Q: What does HSE give for orthorhombic HfV₂Ag₂ in Cmcm?
A: The calculated electronic band gap is 0.0 eV.

Q: What does vdW-DF2 give for the (11-20) rhombohedral LaAuO surface in R-3m (10.1 Å thin film)?
A: The calculated electronic band gap is 1.0 eV.

Task: estimate the HISS result for monoclinic Mo₅S₆Se₄ in Cm.
Answer: calculated electronic band gap 1.5 eV

Task: estimate the HISS result for the (11-20) hexagonal Hf₄GeC₂Bi surface in P-6m2 (5.0 Å thin film).
Answer: calculated electronic band gap 0.0 eV

Task: estimate the GGA-PBEsol result for the (010) monoclinic Li₂NiO₃ surface in C2/m (12.6 Å thin film).
Answer: calculated electronic band gap 0.0 eV

Q: What does DFT-LDA give for the (100) surface of CdHg2SeTe2 in Imm2 (9.0 Å film)?
A: The calculated electronic band gap is 0.7 eV.

Q: What does HSEsol give for the (11-20) rhombohedral CsAcS₂ surface in R-3m (8.9 Å thin film)?
A: The calculated electronic band gap is 3.2 eV.

Q: What does SCAN give for orthorhombic B₃AlNAs₃ in Amm2?
A: The calculated electronic band gap is 0.2 eV.

Task: estimate the HSE result for the (110) cubic TiRhCuSn surface in F-43m (6.6 Å thin film).
Answer: calculated electronic band gap 0.0 eV

Q: What does mBEEF give for the (100) surface of LaRhAsO in P4/nmm (6.1 Å film)?
A: The calculated electronic band gap is 0.0 eV.

Q: What does HSE give for a (10-11) slab of rhombohedral potassium trifluorostannate(II) in R-3 (10.7 Å thin film)?
A: The calculated electronic band gap is 4.8 eV.

Task: estimate the DFT-LDA result for the (100) surface of CaMnIrGe2 in I-4m2 (4.0 Å film).
Answer: calculated electronic band gap 0.0 eV

Task: estimate the HSE06+D3 result for a sheet of monoclinic ZrSn₂S₄Se₂ in C2/m (thickness 1 layer).
Answer: calculated electronic band gap 1.5 eV

Experiment gives bulk BaTiO3 (tetragonal perovskite) a band gap of 3.2 eV (approximate value).
Q: What does HISS give for the (001) monoclinic BTO surface in P2₁/m (6.3 Å thin film)?
A: The calculated electronic band gap is 5.8 eV.

Task: estimate the r2SCAN+SOC result for MgHgS2 in Pna21.
Answer: calculated electronic band gap 1.8 eV

Q: What does HSE03 give for monoclinic Mg₂NiBr₆ in C2/m?
A: The calculated electronic band gap is 3.3 eV.

Q: What does HISS give for a (010) film of NiYb (around 10 Å in thickness)?
A: The calculated electronic band gap is 0.0 eV.

Task: estimate the SCAN result for orthorhombic SrHN in Cmcm.
Answer: calculated electronic band gap 1.6 eV

Q: What does GGA-PBEsol give for a (010) film of La₃In₂ (ca. 7 Å thick, outermost indium exchanged for aluminum)?
A: The calculated electronic band gap is 0.0 eV.

Q: What does r²SCAN give for the (100) surface of RhCu3 in I4/mmm (5.5 Å film)?
A: The calculated electronic band gap is 0.0 eV.

Task: estimate the MS-B86bl result for monoclinic Co₂SnGe in P2₁/c.
Answer: calculated electronic band gap 0.0 eV

Q: What does GGA-PBEsol give for orthorhombic In₅P₃Sb₂ in Imm2?
A: The calculated electronic band gap is 0.0 eV.

Q: What does rVV10 give for CrSCl in P3m1?
A: The calculated electronic band gap is 1.3 eV.

Q: What does HSE give for PdNi3GeSi in P3m1?
A: The calculated electronic band gap is 0.0 eV.

Q: What does r²SCAN give for orthorhombic Zn₈S₃O₂SeTe₂ in Pmm2?
A: The calculated electronic band gap is 0.0 eV.

Q: What does r2SCAN+SOC give for the (100) surface of Ti3TaW4 in Cmm2 (7.9 Å film)?
A: The calculated electronic band gap is 0.0 eV.

Q: What does HISS+SOC give for the (010) monoclinic CaZnTeO₅ surface in C2/c (9.2 Å thin film)?
A: The calculated electronic band gap is 4.2 eV.

Task: estimate the r2SCAN+SOC result for the (001) orthorhombic VIr₂Al₈ surface in Immm (16.6 Å thin film).
Answer: calculated electronic band gap 0.0 eV

Q: What does HSE give for the (10-10) surface of Ni3Au2CuSn6 in P-31m (6.1 Å film)?
A: The calculated electronic band gap is 0.0 eV.

Task: estimate the HSE result for orthorhombic HfZrSn in Pnma.
Answer: calculated electronic band gap 0.0 eV

Task: estimate the OFR2 result for PtSbSe in Pmn21.
Answer: calculated electronic band gap 0.0 eV

Task: estimate the DFT-LDA result for the (010) monoclinic Ni₃AgSn₂Sb surface in Cm (10.3 Å thin film).
Answer: calculated electronic band gap 0.0 eV